Simulation summary

H-transfer step from adsorbed CH3CH(CH)NC(CH3)NCH(CH3)CH3 to the Co(0001) surface, CH3CH(CH)NC(CH3)NCH(CH3)CH3* → CH3CH(CH)NC(CH3)NCH(CH2)CH3* + H*; RPBE//rev-vdW-DF2; activation barrier from the adsorbed reactant 0.95 eV
the aqueous cleavage of the Si-N bond of Si(OH)3-NH2 (a cluster model of silicon nitride) by NH2O⁻, 3 further explicit waters, etchant at 1 mol/L, associative path; r2SCAN-D4/SMD//B3LYP-D4 (remark: this method missed its lab check; the change with temperature is unreliable; ωB97M-V's Si-N barriers are far below those from measured etch rates); log10 of the Eyring rate per bond in s⁻¹ (80 °C, 1 mol/L of etchant) 6.8
Ru (space group P63/mmc), in uniaxial strain normal to (0001), lateral lattice held; r²SCAN; longitudinal modulus (at small strain) 683 GPa
the gas-phase reaction Al(CH3CH(CH3)O)I2 → AlI2 + CH3CH(CH3)O; rev-vdW-DF2//PBE0-D3(BJ) (remark: not checked against measurements); reaction enthalpy at 298 K 430.2 kJ/mol
free-standing wurtzite (P6_3mc) GaN(11-20) slab with 3 cation layers, clean surface; one-shot HSE06 on r2SCAN+rVV10 orbitals and geometries (remark: this method missed its lab check; the k-mesh can miss a band edge); ionisation energy (from the bulk band edge, mean of both faces) 6.40 eV
a-SiO2 with a surface OH coverage of 4.1 per nm², reaction [CHO2]* + MoO2Cl2 → Cl* + [CHO2]MoO2Cl at a full inhibitor layer of HCOOH (bound by HCOOH + OH* → CHO2* + H2O; 4.1 per nm²), less one molecule per cell,, 1.45 nm² periodic slab model; r2SCAN+rVV10 (remark: one patch of a glass that a learned potential made; the slab has a lower form); Bader charge of the reacting Si atom at the transition state 3.29 e; Bader charge of the reacting O atom at the transition state -1.32 e; Bader charge of the reacting Mo atom at the transition state 2.57 e; Bader charge of the reacting Cl atom at the transition state -0.65 e
Ru/Pd(100) (single adatom); RPBE (remark: the same calculation in r2SCAN+rVV10 missed its lab check on barriers; the slab's magnetism may be an artefact); hopping diffusion barrier in the easiest direction 1.024 eV; barrier for exchange with a surface atom 0.491 eV
AlI adsorbed on CoAl(110) exposing both Al and Co atoms; detailed balance with unit sticking on r2SCAN+rVV10//rev-vdW-DF2 (remark: the same calculation in rev-vdW-DF2 missed its lab check on binding energies; the slab's lower magnetic state isn't used); log10 of the desorption rate constant in s⁻¹ (200 °C) -21.3; log10 of the desorption rate constant in s⁻¹ (300 °C) -14.8; log10 of the desorption rate constant in s⁻¹ (400 °C) -10.2
the gas-phase dissociative electron attachment e⁻ + GaCl(OH)2 → Ga(OH)2 + Cl⁻; CCSD(T)//ωB97X-D3(BJ) (remark: not checked against measurements); thermochemical threshold energy at 0 K 0.80 eV
cuprite Cu2O, Sr_Cu; r2SCAN with HSE06 band edges + a hydrogenic model with r2SCAN's band mass (remark: spin-orbit coupling matters here, and is left out; this method missed its lab check); transition level above valence band (+1/0) 1.88 eV; transition level below conduction band (+1/0) 0.15 eV
gas-phase ion-pair formation e⁻ + Hf(NMe2)2 → Hf(NMe2)⁺ + NMe2⁻ + e⁻; ωB97M-V//ωB97X-D3(BJ) (remark: not checked against measurements); thermochemical threshold energy at 0 K 9.32 eV
gas-phase dissociation Hf(OMe)4(OH2)⁺ → Hf(OMe)3(OH2) + OCH3⁺ (rearranged); ωB97M-V//ωB97X-D3(BJ) (remark: not checked against measurements); dissociation energy at 0 K 3.91 eV
antipolar orthorhombic (Pbca) HfO2, clamped to the polar phase's (101) plane at -1% biaxial strain, in its own lowest orientation; DFT-LDA (remark: not checked against measurements); energy relative to the polar Pca21 film -22.5 meV per formula unit
an N dangling bond (backed by three Ga) near the interface of SiO2 on the polar faces of GaN, 0.8 Å into the GaN from interface 2, the N face, (000-1), of GaN against SiO2, total charge 0, reaction: N• + H2 → N-H + H; LC-ωPBE + transition-state theory with a kT/h prefactor (remark: one path at one site in one model; not checked against measurements); log10 of the zero-point-corrected reverse rate per second (at 125 °C) 1.5; log10 of the zero-point-corrected reverse rate per second (at 400 °C) 6.4
the reaction Pt(acac)2* → Pt(CH3C(O)CHC(CH2)O)(acac)* + H* on Si-terminated PtSi(011) (axes b < a < c), acac: acetylacetonate; harmonic transition-state theory on rev-vdW-DF2 (remark: this method missed its lab check on barriers); log10 of the forward rate constant in s⁻¹ (200 °C) 2.6; log10 of the forward rate constant in s⁻¹ (300 °C) 4.0; log10 of the forward rate constant in s⁻¹ (400 °C) 5.0; log10 of the backward rate constant in s⁻¹ (300 °C, per site at unit coverages) -18.2; log10 of the reaction probability per collision from the gas (300 °C) 0.0
gaseous InEt2(hmds), hmds: bis(trimethylsilyl)amido; PBE0-D3(BJ); In-C distance (centre to ligand) 2.160 Å; In-N distance (centre to ligand) 2.107 Å; intrinsic atomic orbital charge on the central In 1.00 e; Bader charge on the central In 1.34 e